First-principles data

## hydroxyl-covered wurtzite-type ZnO(0001) bearing 5.6 bridge-bonded OH groups per square nanometer, surface Zn atom (bonded to H and 3 O; 1.1 Å below the adsorbate-free surface's top heavy atom) beside reacted SiH3(NiPr2) (split into C6H16NSi (on O) and H (on Zn)), coverage 0.92 per nm²
r²SCAN on r²SCAN+rVV10 geometries results
remark: the slab has an unscreened polarization field; other products may be lower
ground-state partial charge on Zn from Bader analysis: 1.07 e
Bader charge of Zn with the core hole (hole charge included): 1.66 e